Simulation summary

compound	symmetry	case	method	remark	surface energy γ [J/m^2]
MgZn2O3(11-20) surface	P-3m1, trigonal	6.0 Å film	rigid-ion Morse (force field)	-	1.94
Cs2OsO2F4(010) surface	C2/m, monoclinic	12.6 Å film	vdW-DF-cx	doubtful: it includes the strain energy of another functional's geometry	0.42
Mg5LaAg4(101) surface	P4/mmm, tetragonal	9.7 Å film	OFR2	doubtful: it includes the strain energy of another functional's geometry	1.01
FrAuSe	Cmcm	(100) surface, 10.9 Å film	PET-MAD-S 1.6 (machine-learned potential)	-	0.20
Pd3Ni3Ge2Si(10-10) surface	P-62m, hexagonal	21.5 Å film	N12	doubtful: it includes the strain energy of another functional's geometry	1.70
LaBi2Sb2(100) surface	Cmcm, orthorhombic	9.0 Å film	DFT-HSE06	doubtful: it includes the strain energy of another functional's geometry	0.50
RuCu5	C2/m	(100) surface, 3.8 Å film	r²SCAN+SOC	doubtful: it includes the strain energy of another functional's geometry	1.84
NaLiTe	Pnma	(010) surface, 9.1 Å film	DFT-HSE06	-	0.40
In3PAs2(10-10) surface	P-3m1, trigonal	10.2 Å film	MS-B86bl	doubtful: it includes the strain energy of another functional's geometry	0.58
MgPt5Pd2(100) surface	I4/mmm, tetragonal	7.8 Å film	SevenNet-0 (machine-learned potential)	-	1.57
La2PtPd2	Immm	(001) surface, 12.1 Å film	MACE-MPA-0 (machine-learned potential)	-	1.15
Ca2FeN2	C2/m	(001) surface, 16.9 Å film	SevenNet-0 (machine-learned potential)	not the ground state	0.70